hydroxylated monoclinic ZrO2(-111), with 4.5 bridging OH per nm², surface Zr atom (bonded to 6 O, and to Cl of the adsorbate; 1.5 Å below the adsorbate-free surface's top heavy atom) beside intact adsorbed MoO2Cl2, coverage 0.75 per nm² by r2SCAN ΔSCF on r2SCAN+rVV10 geometries (remark: its lab check passed, but had no case like this; its calibration, in a metal, may not carry over; a bond of the surface opens; less sure for a transition metal in a compound) → Zr 3d5/2 core-level binding energy (CLBE, from the surface's pre-adsorption vacuum level, aligned to one measured peak) 186.22 eV